Simulation summary

According to rev-vdW-DF2, the reaction Ti(CH3CH(CH3)O)(CH3C(CH3)O)* → Ti(CH3CH(CH3)O)* + CH3C(CH3)O* on Si/Ti-terminated Ti5Si3(0001) (remark: this method puts whole depositions too far uphill; the program warned about an electronic state) has a ΔE_rxn (species adsorbed separately) of 0.14 eV.

At the HSE06 ΔSCF on r²SCAN geometries level, an In atom (with a share of the trapped electrons; neighbours O at 2.06, 2.14, 2.21 and 2.24 Å; nearest metal Zn at 2.73 Å; 5.04 Å from the defect) at interstitial H (charge -1; as a hydroxyl; nearest metals Zn at 2.3 Å, Zn at 2.4 Å, Zn at 2.7 Å, In at 2.7 Å and In at 3.0 Å) in a-In-Zn-O (cation ratio In:Zn = 2:1) (remark: not checked against measurements; a learned potential made the glass; it may ionize in a larger cell; metals trap two of the electrons, and in HSE06 such forms are almost never as stable as charge +1; without the cell's charged background, about 0.2 eV higher per unit of positive charge) shows a ΔBE(In 3d) relative to the In mean in the defect-free film of -1.25 eV.

According to RPBE, Cu replacing Ru at the coincidence interface between RuAl(110) and Ti(0001) (one solute atom per 1.26 nm², matched at 10:18 surface cells, rotated by 5.3°, Ti strained by -2.2% and -4.2%) (remark: the same calculation in r2SCAN missed its lab check; an idealized interface, with no sites tried inside the Ti; the conductor would break within itself first) has a Rice-Wang strengthening energy per solute atom (positive = strengthening, negative = embrittling), solute remaining on the RuAl surface of -0.63 eV.

At the DD-PBE0 on HSE06 geometries level, the tantalum-strontium pair (Ta_Zr–Sr_Zr) in baddeleyite (ZrO2) (charge 0, spin 1/2, about C1 symmetry, nucleus: Sr with 7 O at 2.33 to 2.47 Å, part of the defect, 2.38 Å from the atom with the most spin) (remark: this charge is never the stable one; the isotropic part lacks core polarization) shows an a_iso(⁸⁷Sr) of -16.1 MHz and a dipolar hyperfine coupling constant T of ⁸⁷Sr (A∥ = a_iso + 2T) of -5.13 MHz.

According to LAK on r²SCAN geometries, an O atom (bonded to 2 In and 1 Ga; 3.82 Å from the defect) at interstitial H (charge -1; as a hydroxyl; nearest metals Ga at 2.5 Å, In at 2.7 Å, Ga at 2.7 Å, Ga at 2.9 Å and Ga at 2.9 Å) in a-In-Ga-O (cation ratio In:Ga = 1:5) (remark: such values missed their lab check; a learned potential made the glass; metals trap two of the electrons, and in HSE06 such forms are almost never as stable as charge +1) has a ¹⁷O QCC (C_Q) of 4.60 MHz.

According to r2SCAN meta-GGA, an O atom (bonded to 4 Ga; 3.76 Å from the defect) at interstitial H (charge +1; as a hydroxyl; nearest metals Ga at 2.4 Å, Ga at 2.4 Å, Ga at 2.6 Å, Ga at 2.7 Å and Ga at 3.4 Å) in Ga2O3 (amorphous) (remark: not checked against measurements; a learned potential made the glass; without the cell's charged background, about 0.2 eV higher per unit of positive charge; with the core hole its sign may differ) has an initial-state O 1s core-level binding energy shift relative to the O average in the defect-free film of 0.04 eV and an initial-state contribution to the O 1s binding energy shift, referenced to the same atom with no defect present of 0.25 eV.

According to LAK with a full core hole on r²SCAN geometries, an O atom (neighbours Ga at 1.84 Å (which has 4 O), Ga at 1.89 Å (4 O), Zn at 2.03 Å (4 O)) in amorphous Ga-Zn oxide (Ga:Zn = 1:1) (defect-free, quenched sample 8, 1 eV broadening, energy scale calibrated to ZnO's measured peak) (remark: not checked against measurements; a learned potential made the glass) has an O K-edge XANES peak height (absolute cross section, peak 1 of 3) of 1.26 Mb, an O K-edge XAS peak cross-section (peak 2 of 3) of 1.00 Mb and an absolute height of the 3rd of 3 oxygen K-edge absorption peaks of 0.42 Mb.

At the HSE06 (relaxed in HSE06) + transition-state theory with r²SCAN prefactors level, an O vacancy in amorphous In-Ga-Zn oxide (In:Ga:Zn = 5:1:3) (remark: a learned potential made the glass; not checked against measurements) shows a sample-to-sample spread (σ) of the diffusion activation energy Ea, q = +2, over 100–400 °C of 0.20 eV.